Computed values

C17H15N2O2 (Cc) by r2SCAN+rVV10 => average volume per atom 8.8 Å3/atom
AgAuTe2 (C2/m) by r2SCAN+rVV10 => average volume per atom 24.9 Å3/atom
Co2IrNi6 (C2/m) by r2SCAN => average volume per atom 11.1 Å3/atom
ordered LaBr2.5Cl0.5 (Pm) by r2SCAN+rVV10 => average volume per atom 30.1 Å3/atom